Q: What does r²SCAN + spin-orbit coupling give for AuKO2 [Pmmm]?
A: The S (undoped, τ ∝ 1/DOS, 900 K) is -610 uV/K.

Q: What does HSE06 + spin-orbit coupling give for LiBeSb [P63mc]?
A: The S (undoped, τ ∝ 1/DOS, 600 K) is 736 uV/K and the S (undoped, τ ∝ 1/DOS, 900 K) is 492 uV/K.

Task: estimate the HSE06 + spin-orbit coupling result for In2S [P31m].
Answer: S (undoped, τ ∝ 1/DOS, 300 K) 22 uV/K, S (undoped, τ ∝ 1/DOS, 600 K) 27 uV/K and S (undoped, τ ∝ 1/DOS, 900 K) 28 uV/K

Task: estimate the r²SCAN + spin-orbit coupling result for SrRh2Se4O12 [P2/m].
Answer: S (undoped, τ ∝ 1/DOS, 900 K) -31 uV/K

Q: What does r²SCAN + spin-orbit coupling give for AlGeS [R-3m] (remark: The undoped crystal's own electrons and holes change the coefficient by 10 μV/K or more up to 10¹⁸ per cm³ at 600 K and up to 10¹⁹ at 900 K, and the second set's often at heavier doping and lower temperature too. Those values hang on the gap, and on giving electrons and holes the same relaxation time. r2SCAN usually makes a gap too narrow. HSE06 gives these bands a gap of 0.78 eV)?
A: The S (undoped, τ ∝ 1/DOS, 300 K) is 754 uV/K, the S (undoped, τ ∝ 1/DOS, 600 K) is 374 uV/K and the S (undoped, τ ∝ 1/DOS, 900 K) is 257 uV/K.

Q: What does r²SCAN + spin-orbit coupling give for HfMgN2 [R-3m]?
A: The S (undoped, τ ∝ 1/DOS, 900 K) is -732 uV/K.

Q: What does r²SCAN + spin-orbit coupling give for 1T-PtSe2 [P-3m1] (remark: The undoped crystal's own electrons and holes change the coefficient by 10 μV/K or more up to 10²⁰ per cm³ at 300 K, up to 10²⁰ at 600 K and up to 10²¹ at 900 K, and the second set's often at heavier doping and lower temperature too. Those values, of which some even have their sign reversed, hang on the overlap, and on giving electrons and holes the same relaxation time. r2SCAN can close a real gap. HSE06 gives these bands no gap)?
A: The S (undoped, τ ∝ 1/DOS, 300 K) is -1 uV/K, the S (undoped, τ ∝ 1/DOS, 600 K) is 20 uV/K and the S (undoped, τ ∝ 1/DOS, 900 K) is 29 uV/K.

Task: estimate the r²SCAN + spin-orbit coupling result for La3Ge3Cl2 [C2/m] (remark: The undoped crystal's own electrons and holes change the coefficient by 10 μV/K or more up to 10²¹ per cm³ at 300 K, up to 10²¹ at 600 K and up to 10²¹ at 900 K, and the second set's often at heavier doping and lower temperature too. Those values, of which some even have their sign reversed, hang on the overlap, and on giving electrons and holes the same relaxation time. r2SCAN can close a real gap. HSE06 gives these bands no gap).
Answer: S (undoped, τ ∝ 1/DOS, 300 K) -9 uV/K, S (undoped, τ ∝ 1/DOS, 600 K) -18 uV/K and S (undoped, τ ∝ 1/DOS, 900 K) -23 uV/K